| formula | space group | case | functional | remark | surface energy [J/m2] | observed |
|---|---|---|---|---|---|---|
| PtTe | P63/mmc | (10-10) surface, 18.3 Å film | DFT-PBE | doubtful: it includes the strain energy of another functional's geometry | 0.29 | - |
| NbW2CN2 | C2 | (100) surface, 12.1 Å film | DFT-r2SCAN | - | 3.18 | - |
| monoclinic In₃AlGa₂P₃As₃ (010) | Cm | 18.3 Å thick film | PET-OMAD-S (machine-learned potential) | - | 0.51 | - |
| tetragonal CuO (copper(II) oxide) | P4₂/mmc | (101) slab, 10.1 Å thick film | SevenNet-0 (machine-learned potential) | - | 0.60 | - |
| orthorhombic ordered PdGe₀.₅Si₀.₅ (010) | Pmc2₁ | 6.3 Å thick film | DFT (LDA) | doubtful: it includes the strain energy of another functional's geometry | 1.88 | - |
| rhombohedral ordered Ga₀.₆Al₀.₄Sb (112̄0) | R3m | 8.8 Å thick film | AM05 | doubtful: it includes the strain energy of another functional's geometry | 0.54 | - |
| tetragonal ordered Hf₀.₅Ti₀.₅O₂ (100) | I4̄m2 | 5.8 Å thick film | DFT-r2SCAN | - | 0.98 | - |
| orthorhombic CsSi (cesium monosilicide) | Cmcm | (001) slab, 9.7 Å thick film | SevenNet-0 (machine-learned potential) | - | 0.32 | - |
| rhombohedral RuNiGe₄ (112̄0) | R3̄m | 4.1 Å thick film | DFT-PBE | doubtful: it includes the strain energy of another functional's geometry | 0.84 | - |
| rock-salt quicklime (110) | Fm3̄m | 10.2 Å thick film | rigid-ion Morse (force field) | - | 1.47 | CaO (Fm-3m): mean surface energy = 1.31 J/m² (296 K, total surface energy, heat of solution) |
| Na2TaNbO6 | R-3 | (11-20) surface, 8.2 Å film | MACE-MPA-0 (machine-learned potential) | - | 1.02 | - |
| monoclinic ZrS₂ (zirconium(IV) sulfide) | P2₁/c | (001) slab, 6.2 Å thick film | DFT-PBEsol | - | 0.64 | - |
| orthorhombic Nb₂O₅ (niobium(V) oxide) | Pmmn | (010) slab, 19.3 Å thick film | MACE-MPA-0+D3(BJ) (machine-learned potential) | - | 0.91 | - |
| trigonal ordered Cd₀.₂₅Zn₀.₇₅S₀.₅Se₀.₅ (112̄0) | P3m1 | 6.0 Å thick film | revPBE | doubtful: it includes the strain energy of another functional's geometry | 0.27 | - |
| hexagonal MoN (molybdenum mononitride) | P6₃/mmc | (101̄0) slab, 12.4 Å thick film | PET-OMAD-S (machine-learned potential) | - | 1.85 | - |
| tetragonal Cu₂As (100) | P4/nmm | 3.8 Å thick film | DFT-r2SCAN | - | 0.77 | - |
| orthorhombic ordered W₀.₅Mo₀.₅ (010) | Cmmm | 9.0 Å thick film | PW91 | doubtful: it includes the strain energy of another functional's geometry | 2.98 | - |
| monoclinic ordered Ge₀.₅Si₀.₅O₂ (001) | C2 | 6.3 Å thick film | RPBE | doubtful: it includes the strain energy of another functional's geometry | 1.06 | - |
| trigonal SrAl₂Si₂ (112̄0) | P3̄m1 | 10.4 Å thick film | PBE+D3 | doubtful: it includes the strain energy of another functional's geometry | 0.97 | - |
| orthorhombic TiNbMo₂ (010) | Imm2 | 8.8 Å thick film | DFT (LDA) | doubtful: it includes the strain energy of another functional's geometry | 2.75 | - |
| wurtzite magnesium telluride (112̄0) | - | 13.8 Å thick film | PBE+D3(BJ) | doubtful: it includes the strain energy of another functional's geometry | 0.44 | - |
| TiW2 | P-3m1 | (0001) surface, 13.7 Å film | DFT (LDA) | doubtful: it includes the strain energy of another functional's geometry | 4.23 | - |
| rhombohedral MnZnTe₂ (112̄0) | R3m | 8.7 Å thick film | DFT-PBEsol | not the ground state | 0.34 | - |
| bromellite (beryllia) | - | (101̄0) slab, 9.3 Å thick film | PET-OMat-S (machine-learned potential) | - | 1.33 | - |
| fluorite-type cobalt disilicide (110) | Fm3̄m | 5.6 Å thick film | DFT-PBEsol | - | 1.96 | - |
| KO4Cl | Pnma | (001) surface, 10.9 Å film | PET-MAD-S 1.6+D3(BJ) (machine-learned potential) | - | 0.24 | - |
| Pt2GeSi | P21/m | (010) surface, 5.5 Å film | PET-OMat-S (machine-learned potential) | - | 1.16 | - |
| Ni | Fm-3m | (110) surface, 7.3 Å film | DFT-PBEsol | - | 2.72 | Ni (Fm-3m): mean surface energy = 2.385 J/m² (high temperature, printed temperature unit doubtful) |
| monoclinic Al₆As₅P (010) | Cm | 6.0 Å thick film | PET-OMat-S (machine-learned potential) | - | 0.75 | - |
| trigonal ordered W₀.₅Mo₀.₅C (101̄0) | P3̄m1 | 7.6 Å thick film | MACE-MPA-0 (machine-learned potential) | - | 2.79 | - |
| CsGeBr2Cl | Cm | (010) surface, 4.0 Å film | PBE+D3(BJ) | - | 0.23 | - |
| trigonal ordered InP₀.₅As₀.₅ (112̄0) | P3m1 | 10.7 Å thick film | DFT-PBE | - | 0.44 | - |